{"formula": "gas-phase ion-pair formation e⁻ + SnHMe2 → SnHMe⁺ (rearranged) + CH3⁻ + e⁻", "xc": "r2SCAN-D4//ωB97X-D3(BJ)", "remark": "not checked against measurements", "thermodynamic energy threshold E_thr at 0 K [eV]": 9.01}
{"formula": "BI₂⁺ formation from gas-phase BBrI₂ (e⁻ + BBrI₂ → BI₂⁺ + Br + 2e⁻)", "xc": "CCSD(T)//ωB97X-D3(BJ)", "remark": "not checked against measurements", "thermodynamic energy threshold E_thr at 0 K [eV]": 10.88}